Simulation summary

Within rev-vdW-DF2, atomic Br adsorbed on Ru(0001), with a quarter layer of O in hcp hollows (2×2) (0.99 adsorbates per nm²) is found to have a d_min(Br_ads-Ru_surf) of 2.61 Å.